Simulation summary

formula; case; theory; remark; energy measured from the midpoint of the two neighbouring charge states' energies (never thermodynamically stable if positive) [eV]
amorphous InGaZnO4 (cooled at 270 K/ps); "O vacancy (charge +1; the missing O was bonded to 3 In and 1 Ga; nearest metals In at 1.5 Å, In at 2.1 Å, In at 2.4 Å, Ga at 2.8 Å and In at 3.6 Å)"; HSE06 hybrid DFT; "not checked against measurements; a learned potential made the glass"; 0.65
amorphous In-Ga-Zn oxide (In:Ga:Zn = 1:3:6); "O vacancy holding one H (charge 0; as H on metal; the missing O was bonded to 1 Ga and 3 Zn; nearest metals Zn at 1.6 Å, Zn at 1.7 Å, Zn at 1.8 Å, Zn at 3.5 Å and Zn at 3.5 Å)"; HSE06 hybrid DFT; "not checked against measurements; a learned potential made the glass"; 0.81
amorphous Ga2O3; "O vacancy (charge +1; the missing O was bonded to 2 Ga; nearest metals Ga at 1.9 Å, Ga at 2.9 Å, Ga at 3.1 Å, Ga at 3.4 Å and Ga at 3.5 Å)"; HSE06 hybrid DFT; "not checked against measurements; a learned potential made the glass"; 0.51